DFT results

Ti5MoCu2 (space group I4/mmm, #139), neutral v_Ti (next to 4 Cu, 2 Mo and 8 Ti), 32-atom host supercell by HSE06 hybrid DFT => density of states N(E) averaged over approximately EF ± 0.4 eV 0.852 states/eV per atom
B2 CoGa, W_Ga, 1-in-16 replacement by r2SCAN meta-GGA => density of states N(E) averaged over approximately EF ± 0.4 eV 0.445 states/eV per atom, spin polarization P close to the Fermi level 23.63 %, net spin magnetisation per cell 8.017 μ_B, max. atomic spin moment ms 0.753 μ_B
MgHfPd2 (space group Fm-3m, #225), Ti_Hf, 1-in-8 replacement by HISS => density of states N(E) averaged over approximately EF ± 0.4 eV 0.486 states/eV per atom
Hf2Ti2CN3 (space group R3m, #160), neutral N_i, 32-atom host supercell by r2SCAN meta-GGA => density of states N(E) averaged over approximately EF ± 0.4 eV 0.313 states/eV per atom
MoCrPt14 (space group P4/mmm, #123) by optB86b-vdW => density of states N(E) averaged over approximately EF ± 0.4 eV 1.238 states/eV per atom, max. atomic spin moment ms 0.000 μ_B
Zr3Co2Zn (space group P4/mmm, #123), neutral v_Zn, 24-atom host supercell by r2SCAN meta-GGA (remark: doubtful: the cells may be in different spin or electronic states, so their differences needn't come from the stated change) => density of states N(E) averaged over approximately EF ± 0.4 eV 0.689 states/eV per atom, net spin magnetisation per cell 8.299 μ_B
Nb6Cr2Sn (space group Imm2, #44) by DFT (PBEsol) => density of states N(E) averaged over approximately EF ± 0.4 eV 1.038 states/eV per atom, mixing enthalpy with respect to I4/mmm Nb8Sn and I4/mmm Cr8Sn 28.09 meV per atom
SrSi2 (space group R-3m, #166), neutral v_Sr, 24-atom host supercell by DFT (PBEsol) => density of states N(E) averaged over approximately EF ± 0.4 eV 0.266 states/eV per atom